Simulation summary

α-cristobalite SiO2(101) with 4.9 single silanols per nm², reaction O-Si(SiCl3)Cl2* + Me2NNH2 → O-Si(SiCl3)Cl(NHNMe2)* + HCl (co-reactant's ligand exchange; following O-H* + Si2Cl6 → O-Si(SiCl3)Cl2* + HCl; the grafted Si is bonded to one O of the surface; SiCl3 = trichlorosilyl), 1.63 nm² cell by r²SCAN+rVV10 -> final-state Si–N bond length (new bond) 1.72 Å, final-state H–O bond length (new bond) 0.99 Å